DFT results

Task: estimate the DFT-r2SCAN result for AlGaRu2Ge (I4_1/amd, tetragonal).
Answer: crystal density 8.96 g/cc, ΔE vs. competing phases 28 meV per atom, cohesive energy 5.07 eV atom⁻¹ and density of states at the Fermi level 0.10 per eV per atom

Q: What does DFT-r2SCAN give for CoTh2Ge2 (C2/m, monoclinic)?
A: The crystal density is 9.88 g/cc, the ΔE vs. competing phases is 43 meV per atom, the cohesive energy is 5.56 eV atom⁻¹ and the density of states at the Fermi level is 0.45 per eV per atom.

Task: estimate the DFT-PBEsol result for Ga3InZr10C6Sb (P3m1, trigonal).
Answer: crystal density 6.83 g/cc, ΔE vs. competing phases 45 meV per atom and density of states at the Fermi level 0.32 per eV per atom

Q: What does DFT-r2SCAN give for Pt2Ti12C6N5 (R-3m, rhombohedral)?
A: The crystal density is 6.96 g/cc, the cohesive energy is 6.85 eV atom⁻¹ and the density of states at the Fermi level is 0.38 per eV per atom.

Task: estimate the r2SCAN+rVV10 result for Bi5Sc9O5 (P4/n, tetragonal).
Answer: crystal density 6.89 g/cc, ΔE vs. competing phases 25 meV per atom, cohesive energy 5.57 eV atom⁻¹ and density of states at the Fermi level 0.31 per eV per atom

Q: What does DFT-r2SCAN give for RuMg2O4 (P4_122, tetragonal)?
A: The crystal density is 4.69 g/cc, the ΔE vs. competing phases is 35 meV per atom and the cohesive energy is 5.19 eV atom⁻¹.

Q: What does DFT-r2SCAN give for Zr4MgO9 (C2/m, monoclinic)?
A: The crystal density is 5.36 g/cc, the ΔE vs. competing phases is 64 meV per atom and the cohesive energy is 7.14 eV atom⁻¹.

Q: What does r2SCAN+rVV10 give for Tl3CsF4 (Pm, monoclinic)?
A: The crystal density is 7.63 g/cc, the ΔE vs. competing phases is 37 meV per atom and the cohesive energy is 3.53 eV atom⁻¹.

Q: What does DFT-r2SCAN give for TiVC2 (Fd-3m)?
A: The crystal density is 5.39 g/cc, the ΔE vs. competing phases is 24 meV per atom, the cohesive energy is 6.91 eV atom⁻¹ and the density of states at the Fermi level is 0.37 per eV per atom.

Task: estimate the DFT-r2SCAN result for KMgMnAs2 (I-4m2).
Answer: crystal density 3.58 g/cc, ΔE vs. competing phases 62 meV per atom, cohesive energy 2.95 eV atom⁻¹ and density of states at the Fermi level 0.26 per eV per atom

Q: What does r2SCAN+rVV10 give for KCuZrS3 (Cmcm)?
A: The crystal density is 3.80 g/cc and the cohesive energy is 4.88 eV atom⁻¹.

Task: estimate the DFT-r2SCAN result for OsYB2 (Pnma, orthorhombic).
Answer: crystal density 10.03 g/cc, ΔE vs. competing phases -5 meV per atom, cohesive energy 6.78 eV atom⁻¹ and density of states at the Fermi level 0.36 per eV per atom

Q: What does DFT-r2SCAN give for Ge2TeSe (R3m, rhombohedral)?
A: The crystal density is 5.33 g/cc, the ΔE vs. competing phases is 16 meV per atom and the cohesive energy is 3.27 eV atom⁻¹.

Task: estimate the r2SCAN+rVV10 result for Hf4RbN5 (R-3m, rhombohedral).
Answer: crystal density 10.98 g/cc, ΔE vs. competing phases 24 meV per atom, cohesive energy 6.91 eV atom⁻¹ and density of states at the Fermi level 0.16 per eV per atom

Q: What does DFT-r2SCAN give for K2ZnSi (Cmcm)?
A: The crystal density is 2.35 g/cc, the ΔE vs. competing phases is -1 meV per atom and the cohesive energy is 2.06 eV atom⁻¹.

Task: estimate the r2SCAN+rVV10 result for CuCd(OH)Cl2 (P-3m1).
Answer: crystal density 4.39 g/cc, ΔE vs. competing phases 111 meV per atom and cohesive energy 3.22 eV atom⁻¹

Q: What does DFT-r2SCAN give for RhNi2O4 (Imma, orthorhombic)?
A: The crystal density is 6.58 g/cc, the ΔE vs. competing phases is 29 meV per atom, the cohesive energy is 4.78 eV atom⁻¹ and the density of states at the Fermi level is 0.23 per eV per atom.

Q: What does DFT-r2SCAN give for Cu6BiO8 (Fm-3m, cubic)?
A: The crystal density is 5.93 g/cc, the ΔE vs. competing phases is 67 meV per atom and the cohesive energy is 4.01 eV atom⁻¹.

Q: What does DFT-r2SCAN give for La2RuPtAl2 (Pmc21)?
A: The crystal density is 8.16 g/cc, the ΔE vs. competing phases is 33 meV per atom, the cohesive energy is 5.32 eV atom⁻¹ and the density of states at the Fermi level is 0.69 per eV per atom.

Q: What does DFT-PBEsol give for Cr3Si5B (Cmcm, orthorhombic)?
A: The crystal density is 5.22 g/cc, the ΔE vs. competing phases is 34 meV per atom and the density of states at the Fermi level is 0.24 per eV per atom.

Q: What does DFT-r2SCAN give for Ba3SiO5 (I4/mcm)?
A: The crystal density is 5.75 g/cc, the ΔE vs. competing phases is -5 meV per atom and the cohesive energy is 5.93 eV atom⁻¹.

Task: estimate the r2SCAN+rVV10 result for Li2HgSiTe4 (I-42m).
Answer: crystal density 5.21 g/cc, ΔE vs. competing phases 12 meV per atom and cohesive energy 2.85 eV atom⁻¹

Task: estimate the r2SCAN+rVV10 result for MgSrS2 (R-3m, rhombohedral).
Answer: crystal density 3.31 g/cc, ΔE vs. competing phases 75 meV per atom and cohesive energy 4.50 eV atom⁻¹

Q: What does DFT-r2SCAN give for Al2Ru4Si (Pnma, orthorhombic)?
A: The crystal density is 8.79 g/cc, the ΔE vs. competing phases is 87 meV per atom, the cohesive energy is 5.86 eV atom⁻¹ and the density of states at the Fermi level is 0.71 per eV per atom.